Calculated properties

BaMn$_2$SbAs [I4mm, tetragonal] was studied in DFT (r2SCAN) (remark: not the ground state; doubtful: it relaxed to a cell whose proportions differ from the given one's by over 8%; without LO-TO splitting), where its highest-frequency Γ mode without LO–TO splitting equals 200 cm^-1.

calcium rhenium fluoride (CaReF$_6$) [R$\bar{3}$, rhombohedral] ((11$\bar{2}$0) in-plane biaxial strain of +2%, no out-of-plane cell relaxation) was studied in hybrid DFT (HSE06) (remark: without LO-TO splitting), where its highest-frequency Γ mode without LO–TO splitting equals 651 cm^-1.

Zn$_2$GaNO$_2$ [Cmc2$_1$, orthorhombic] was studied in hybrid DFT (HSE06) (remark: without LO-TO splitting), where its highest-frequency Γ mode without LO–TO splitting equals 729 cm^-1.

Ga$_2$BP$_3$ [I$\bar{4}$m2, tetragonal] was studied in PET-OMat-S (machine-learned potential) (remark: without LO-TO splitting), where its highest-frequency Γ mode without LO–TO splitting equals 638 cm^-1.

Within hybrid DFT (HSE06), NbSi$_3$CGe$_3$ [Pmm2, orthorhombic] (remark: without LO-TO splitting) is found to have a highest-frequency Γ mode without LO–TO splitting of 652 cm^-1.

Within rVV10, tetradymite (Bi2Te2S) [R-3m] (+3.6% shear strain between [11-20] and [0001]) (remark: without LO-TO splitting) is found to have a highest-frequency Γ mode without LO–TO splitting of 185 cm^-1.

Within DFT (PBEsol), the Li-Ag compound Li$_5$Ag [P$\bar{6}$2m, hexagonal] (remark: without LO-TO splitting) is found to have a highest-frequency Γ mode without LO–TO splitting of 376 cm^-1.

the Mg-Zr-Co compound MgZrCo [Cmcm, orthorhombic] was studied in EAM (force field) (remark: doubtful: it relaxed to a cell whose proportions differ from the given one's by over 8%; without LO-TO splitting), where its highest-frequency Γ mode without LO–TO splitting equals 334 cm^-1.